crystal & system & method & remark & net growth per cycle of molybdenum at a deposition temperature of 400 °C [atoms/nm²] & net growth per cycle of silicon at a deposition temperature of 400 °C [atoms/nm²] \\
\hline
thermal ALD of MoSi2 on Si-terminated hexagonal MoSi2(10-11) from Mo((CH3)3CN)2(N(CH3)2)2, then Si2H6 & doses: 10 Pa for 2 s then 100 Pa for 10 s, with 5 s purges & a mean-field microkinetic model on RPBE//rev-vdW-DF2 (worse than guessing on published processes) & this model missed its lab check; growth from the precursor alone may be false; the model has no sink for the precursor's carbon, so any that stays limits growth; saturation is unsure, as dense layers rebuild the surface; no growth of MoSi2; that may be false, as this functional puts deposition too far uphill & 0.00 & 0.00 \\